CoCrWO6 (space group P42nm)
functional: r2SCAN+U
modulus of elasticity in shear: 118 GPa
E: 302 GPa
Poisson's ratio: 0.27
ρ: 7.18 g/cm³
B: 221 GPa
universal anisotropy factor A<sub>U</sub>: 1.7

Ba4PdO6 (space group R-3c)
functional: DFT-r2SCAN
modulus of elasticity in shear: 39.6 GPa
E: 103 GPa
Poisson's ratio: 0.30
ρ: 6.51 g/cm³
B: 84.1 GPa
universal anisotropy factor A<sub>U</sub>: 0.15

Zr<sub>12</sub>AgZn<sub>3</sub> (space group P4/mmm, #123)
functional: DFT-r2SCAN
modulus of elasticity in shear: 40.8 GPa
E: 107 GPa
Poisson's ratio: 0.32
ρ: 7.03 g/cm³
B: 97.6 GPa
universal anisotropy factor A<sub>U</sub>: 0.16

Sc<sub>2</sub>PtS (space group Cmcm, #63)
functional: DFT-r2SCAN
modulus of elasticity in shear: 50.9 GPa
E: 133 GPa
Poisson's ratio: 0.31
ρ: 7.13 g/cm³
B: 114 GPa
universal anisotropy factor A<sub>U</sub>: 1.0

tetragonal KN2P (space group #122)
functional: DFT-r2SCAN
modulus of elasticity in shear: 66.3 GPa
E: 174 GPa
Poisson's ratio: 0.31
ρ: 3.29 g/cm³
B: 150 GPa
universal anisotropy factor A<sub>U</sub>: 0.67

Na<sub>2</sub>MoO<sub>3</sub>(SeO<sub>3</sub>) (space group P2<sub>1</sub>3, #198)
functional: DFT-r2SCAN
modulus of elasticity in shear: 24.9 GPa
E: 63.4 GPa
Poisson's ratio: 0.27
ρ: 3.63 g/cm³
B: 47.0 GPa
universal anisotropy factor A<sub>U</sub>: 0.35

Zr5Rh2In4 (space group Pbam)
functional: DFT-r2SCAN
modulus of elasticity in shear: 59.5 GPa
E: 153 GPa
Poisson's ratio: 0.29
ρ: 8.23 g/cm³
B: 118 GPa
universal anisotropy factor A<sub>U</sub>: 0.14

RbTa(PO<sub>4</sub>)<sub>2</sub> (space group C2/m, #12)
functional: DFT-r2SCAN
modulus of elasticity in shear: 16.0 GPa
E: 41.3 GPa
Poisson's ratio: 0.29
ρ: 3.98 g/cm³
B: 23.5 GPa
universal anisotropy factor A<sub>U</sub>: 11